Calculated properties

Crystal  Space group  System  Functional  Remark  Harmonic wavenumber [cm-1]
SiO2 (amorphous, surface OH: 4.1 nm⁻²)  -  band of the bend of OH bonded to Si (mixed with the motion of the slab's own bonds; the higher in wavenumber of 2 such; one mode per cell) at the reacting site before the step O-H* + SiH2I2 → O-SiH2I* + HI, cell area 1.5 nm²  PBEsol  such values missed their lab check in r2SCAN+rVV10; one small patch, and a learned potential made the glass; less sure, as it couples to atoms that were held  852
bare Mo(110)  -  band of the skeletal bend at CH bonded to two C and two Mo (mixed with the bend of CH bonded to two C and two Mo; the higher in wavenumber of 2 such; one mode per cell) at the reacting site before the step C5H5* + H* → CpH (earlier: CpH dissociates at a bond to H), 1.1 nm² cell  PBEsol  such values missed their lab check in r2SCAN+rVV10  695
cubic Y2O3  Ia-3  N on O's site next to Si on Y's site, charge 0, C1 symmetry, local vibrational mode: the 2nd highest of 4, mainly a stretch of O-Si  HSE06 at r2SCAN's lattice  its lab check passed, but had no case like this  715
zincite (zinc(II) oxide)  -  pair made of In substituting for Zn and N substituting for O, charge 0, C3v symmetry, local vibrational mode: the highest of 2, mainly a stretch of In-N  PBEsol at r2SCAN's lattice  its lab check passed, but had no case like this  626